Simulation summary

NiGa₂VO₆ (nickel gallium vanadium oxide) (C2/c, no. 15) was studied in r2SCAN+U, where its C44 equals 91.7 GPa, its C55 equals 70.8 GPa, its C66 equals 56.8 GPa, its C15 equals 9.4 GPa, its C25 equals 19.5 GPa and its C35 equals -16.9 GPa.